Computed values

[DFT (r2SCAN)] amorphous InGaZnO4, O atom (bonded to 1 In, 2 Ga and 1 Zn; 2.65 Å from the defect) at an O vacancy (charge 0; the missing O was bonded to 3 In and 1 Zn; nearest metals Zn at 1.6 Å, In at 2.0 Å, In at 2.3 Å, In at 2.5 Å and Zn at 3.0 Å) (remark: not checked against measurements; a learned potential made the glass; with the core hole its sign may differ): initial-state O 1s binding-energy shift (relative to its element's mean in the defect-free film) = 0.52 eV, initial-state O 1s binding-energy shift (relative to the same atom without the defect) = 0.07 eV